Computed values

Calculations on the O atom (of those within 4 Å) whose 1s level changes most at an O vacancy holding one H (charge -1; with two electrons trapped on metals) in amorphous In-Ga oxide (In:Ga = 1:5) with LAK ΔSCF on r2SCAN geometries (remark: not checked against measurements; a learned potential made the glass; some sites include a lasting rearrangement of the glass; most sites are probably less stable than at charge +1) yield a 1σ spread of the O 1s core-level binding-energy shift over 6 sites of 0.48 eV.
Calculations on a hydroxyl's O at an O vacancy holding two H (charge +2) in a-InGaZnO₄ model prepared by cooling at 3 K/ps with r2SCAN ΔSCF (remark: a learned potential made the glass; some sites include a lasting rearrangement of the glass) yield a 1σ spread of the O 1s core-level binding-energy shift over 7 sites of 0.49 eV.
Calculations on a hydroxyl's O at interstitial H (charge +1) in non-crystalline In₂O₃ with r2SCAN ΔSCF (remark: a learned potential made the glass; some sites aren't minima in HSE06; some sites include a lasting rearrangement of the glass) yield a 1σ spread of the O 1s core-level binding-energy shift over 16 sites of 0.40 eV.
With LAK ΔSCF on r2SCAN geometries, we obtain for the O atom (of those within 4 Å) whose 1s level changes most at an O vacancy (charge +2) in In-Zn-O in the amorphous phase (In:Zn at. ratio 1:1) (remark: not checked against measurements; a learned potential made the glass; some sites aren't minima in HSE06; some sites include a lasting rearrangement of the glass) a 1σ spread of the O 1s core-level binding-energy shift over 16 sites of 0.41 eV.
Calculations on a hydroxyl's O at interstitial H (charge -1; with two electrons trapped on metals) in amorphous multicomponent oxide with In, Ga and Zn cations in a mole ratio of 10:1:1 with LAK ΔSCF on r2SCAN geometries (remark: a learned potential made the glass; most sites may ionize in a larger cell; some sites aren't minima in HSE06; most sites include a lasting rearrangement of the glass; most sites are probably less stable than at charge +1) yield a 1σ spread of the O 1s core-level binding-energy shift over 17 sites of 0.49 eV.
Calculations on a hydroxyl's O at interstitial H (charge -1; with two electrons trapped on metals) in In-Ga-O in the amorphous phase (In:Ga at. ratio 2:1) with LAK ΔSCF on r2SCAN geometries (remark: a learned potential made the glass; some sites may ionize in a larger cell; some sites aren't minima in HSE06; some sites include a lasting rearrangement of the glass; most sites are probably less stable than at charge +1) yield a 1σ spread of the O 1s core-level binding-energy shift over 8 sites of 0.76 eV.
Calculations on the O atom (of those within 4 Å) whose 1s level changes most at an O vacancy holding one H (charge -1; with two electrons trapped on metals) in amorphous multicomponent oxide with In, Ga and Zn cations in a mole ratio of 3:1:1 with LAK ΔSCF on r2SCAN geometries (remark: not checked against measurements; a learned potential made the glass; most sites may ionize in a larger cell; some sites include a lasting rearrangement of the glass; most sites are probably less stable than at charge +1) yield a 1σ spread of the O 1s core-level binding-energy shift over 9 sites of 0.53 eV.
Calculations on the O atom (of those within 4 Å) whose 1s level changes most at an O vacancy holding one H (charge -1; with two electrons trapped on metals) in amorphous multicomponent oxide with In, Ga and Zn cations in a mole ratio of 1:1:4 with r2SCAN ΔSCF (remark: not checked against measurements; a learned potential made the glass; most sites may ionize in a larger cell; some sites include a lasting rearrangement of the glass; most sites are probably less stable than at charge +1) yield a 1σ spread of the O 1s core-level binding-energy shift over 12 sites of 0.54 eV.
With r2SCAN ΔSCF, we obtain for a hydroxyl's O at interstitial H (charge -1; with two electrons trapped on metals) in amorphous multicomponent oxide with In, Ga and Zn cations in a mole ratio of 1:3:2 (remark: a learned potential made the glass; some sites may ionize in a larger cell; some sites include a lasting rearrangement of the glass; most sites are probably less stable than at charge +1) a 1σ spread of the O 1s core-level binding-energy shift over 21 sites of 0.46 eV.
With r2SCAN ΔSCF, we obtain for a hydroxyl's O at interstitial H (charge -1; with two electrons trapped on metals) in Ga-Zn-O in the amorphous phase (Ga:Zn at. ratio 5:1) (remark: a learned potential made the glass; some sites may ionize in a larger cell; some sites include a lasting rearrangement of the glass; most sites are probably less stable than at charge +1) a 1σ spread of the O 1s core-level binding-energy shift over 8 sites of 0.73 eV.
Calculations on a hydroxyl's O at interstitial H (charge +1) in Ga-Zn-O in the amorphous phase (Ga:Zn at. ratio 2:1) with HSE06 ΔSCF on r2SCAN geometries (remark: a learned potential made the glass; some sites include a lasting rearrangement of the glass) yield a 1σ spread of the O 1s core-level binding-energy shift over 6 sites of 0.35 eV.
With LAK ΔSCF on r2SCAN geometries, we obtain for a hydroxyl's O at interstitial H (charge +1) in amorphous multicomponent oxide with In, Ga and Zn cations in a mole ratio of 4:2:3 (remark: a learned potential made the glass; some sites aren't minima in HSE06; some sites include a lasting rearrangement of the glass) a 1σ spread of the O 1s core-level binding-energy shift over 23 sites of 0.36 eV.